DFT results

BH3 adsorbed on Ru(0001), with a quarter layer of O in hcp hollows (2×2), coverage 0.99 per nm², intact; r2SCAN+rVV10 (remark: not checked against measurements; counts from the monomer, though the vapour can be largely dimers; at best metastable, as a reacted form is lower in r2SCAN+rVV10); E_ads (negative for stable adsorption) -2.40 eV
hexafluoroacetylacetone (enol) adsorbed on chlorinated monoclinic HfO2(-111), with 2.3 terminal Cl and 6.9 bridging Cl per nm², non-dissociative adsorption, θ = 0.76 nm⁻²; rev-vdW-DF2//r2SCAN+rVV10 (remark: not checked against measurements); E_ads (negative for stable adsorption) -0.47 eV
GaCl3/a-SiO2 with 4.1 surface OH groups per nm², non-dissociative adsorption, θ = 0.69 nm⁻²; HSE06-D3//r2SCAN+rVV10 (remark: the same calculation in r2SCAN+rVV10 missed its lab check; one small patch, and a learned potential made the glass; counts from the monomer, though the vapour can be largely dimers; the surface is metastable, as it has a lower form); E_ads (negative for stable adsorption) -1.35 eV
BH3 adsorbed on Si(111), with one H on each top Si atom, coverage 0.87 per nm², intact; rev-vdW-DF2//r2SCAN+rVV10 (remark: not checked against measurements; counts from the monomer, though the vapour can be largely dimers); E_ads (negative for stable adsorption) -0.79 eV
TaF5/a-Al2O3 with 7.2 surface OH groups per nm², non-dissociative adsorption, θ = 0.90 nm⁻²; ωB97M-V//r2SCAN+rVV10 (remark: not checked against measurements; one small patch, and a learned potential made the glass; counts from the monomer, though the vapour can be largely dimers; the surface is metastable, as it has a lower form; a bond of the surface opens); E_ads (negative for stable adsorption) -2.53 eV
W(CO)6 adsorbed on a free monolayer of h-BN, coverage 0.74 per nm², intact; RPBE-D3//r2SCAN+rVV10 (remark: not checked against measurements); E_ads (negative for stable adsorption) -0.36 eV
AlH3(N(CH3)3) adsorbed on Mo(110) precovered with 10.7 F per nm², surface cell area 1.12 nm²; rev-vdW-DF2 (remark: this method missed its lab check on clean surfaces; the layer rearranges into a higher form than its reference, and a lower one may exist; an adsorbed state may be short-lived; it may split as it lands; the layer has a lower arrangement that the search missed); adsorption energy (negative values indicate binding) -3.26 eV; adsorption energy penalty vs. the clean surface (positive = weaker binding) 0.28 eV
Zn(C2H5)(hfac) adsorbed on Rh(111), hfac: hexafluoroacetylacetonate; r2SCAN+rVV10//rev-vdW-DF2 (remark: the same calculation in rev-vdW-DF2 missed its lab check; the slab's lower magnetic state isn't used); adsorption energy (negative values indicate binding) -3.38 eV; formation energy E_f with respect to solid zinc and gaseous CH4, H2O, HF and H2 8.89 eV
SiBr4 adsorbed on hydroxylated monoclinic ZrO2(-111), with 4.5 bridging OH per nm², coverage 0.75 per nm², intact; r2SCAN+rVV10 in VASP (remark: not checked against measurements; partly dissociated, with a bond stretched by over 18%; a bond of the surface opens); E_ads (negative for stable adsorption) -2.24 eV
Ti(NMe2)4 adsorbed on hydroxylated anatase TiO2(001), with 4.7 terminal OH per nm², non-dissociative adsorption, θ = 0.78 nm⁻²; RPBE-D3//r2SCAN+rVV10 (remark: not checked against measurements; the real surface's reconstruction is left out; at best metastable, as a reacted form is lower in r2SCAN+rVV10); E_ads (negative for stable adsorption) -1.11 eV
SiMe3(NMe2) adsorbed on bare RuAl(110), non-dissociative adsorption, θ = 1.00 nm⁻²; rev-vdW-DF2 (remark: the same calculation in r2SCAN+rVV10 missed its lab check); E_ads (negative for stable adsorption) -1.09 eV
Si2H6 adsorbed on Si-terminated CoSi2(111) precovered with 6.3 CH2CHCH2 per nm², 1.12 nm² cell; RPBE//rev-vdW-DF2 (remark: the same calculation in rev-vdW-DF2 missed its lab check on clean surfaces; the surface itself rearranges; the search may have missed a lower arrangement of the layer); adsorption energy (negative values indicate binding) 0.19 eV; adsorption energy penalty vs. the clean surface (positive = weaker binding) 0.00 eV